Calculated properties

r²SCAN+rVV10 gives the reaction PCl3(g) → PCl2* + Cl* (dissociative adsorption; the two halves go to opposite ends of two neighbouring dimers) at whichever two nearby dimer atoms give the lowest path (bare Si and bare Si) on clean Si(001)-2×1 (2.36 nm² cell) a d(P-Si) of the new bond, product of 2.42 Å and a d(Cl-Si) of the new bond, product of 2.08 Å.
r²SCAN+rVV10 gives the reaction PH3(g) → PH2* + H* (dissociative adsorption; PH2 goes to the Si atom and H to the P atom) at the two atoms of one dimer (bare Si and bare P) on 2×1-reconstructed clean Si(001) (2.36 nm² cell) a d(P-Si) of the new bond, product of 2.26 Å and a d(H-P) of the new bond, product of 1.42 Å.
r²SCAN+rVV10 predicts that the reaction PH3(g) → PH2* + H* (dissociative adsorption) at the two atoms of one dimer (bare Si and bare Si) on clean Si(001)-2x1, one subsurface Ge just under the site (2.36 nm² cell) has a d(P-Si) of the new bond, product of 2.27 Å and a d(H-Si) of the new bond, product of 1.49 Å.